Calculated properties

| Compound | Case | Functional | Bond length averaged over the stretching bonds [Å] |
|---|---|---|---|
| α-cristobalite SiO2(101) with 4.9 single silanols per nm² | band of the antisymmetric Hf-Cl stretch of Cl bonded to Hf (mixed with the torsion of OH bonded to Si; one mode per cell) at the reacting site before the step O-HfCl3* + H2 → O-HfHCl2* + HCl (earlier: HfCl4 binds at O-H and loses Cl as HCl), 1.6 nm² cell | rev-vdW-DF2 | 2.372 |